DFT results

Crystal  Symmetry  Case  Method  Remark  Result  experimental value
chalcopyrite-type LiPN2  -  -  r²SCAN  -  density ρ 2.95 g/cm3; cohesion energy 4.60 eV atom⁻¹  -
Zr3Ga2  #127  -  r²SCAN  -  net spin moment 0.00 μ_B/atom  -
Rh3Ru on Ru-covered Pt(111)  -  -  RPBE with the computational hydrogen electrode  -  η_ORR 1.51 V  -
CaPtBe  #14  -  r2SCAN+rVV10  -  net spin moment 0.00 μ_B/atom  -
Zn knocked out of GaP at −1% strain  -  -  VASP (LDA)  -  Ed 7.05 eV; e-beam energy at the onset of atomic displacement 179 keV; Frenkel pair formation energy 4.23 eV; recombination barrier 0.308 eV  -
Be-doped (10^18.85 cm⁻³) GaAs alloyed with 40% GaSb and grown at 500 °C with an anion share of 0.5  -  -  HSE (33% exact exchange) defect energies in mass action  an upper limit  log₁₀(compensating charge density/cm⁻³) 12  -
NaCaLaCl6  P3  -  HSE06  -  theoretical direct band gap 6.09 eV  -
UN (uranium(III) nitride)  #225  ISPIN = 1  PBE  -  density ρ 14.62 g/cm3; cohesion energy 7.02 eV atom⁻¹; N(EF) 3.43 per eV per atom  UN (Fm-3m): cohesive energy 1286 kJ/mol (heats of formation); UN (rock-salt (B1), Fm-3m): density 14.32 g/cm³ (X-ray density)
KAuO2 (potassium aurate(III))  #47  (0 1 0) slab  band alignment in G0W0 (on r2SCAN's bands)  -  G₀W₀ ionisation potential (IP) 4.15 eV; electron affinity χ of the lowest-energy surface from G_0W_0 0.80 eV  -
zinc gallium oxide spinel  -  -  HSE06  -  theoretical VBM–CBM gap 4.40 eV  -
RhPtGe  Pnma  (100) surface  r²SCAN  -  work function φ 4.94 eV  -
RhPdSi2  #14  -  r²SCAN  -  net spin moment 0.00 μ_B/atom  -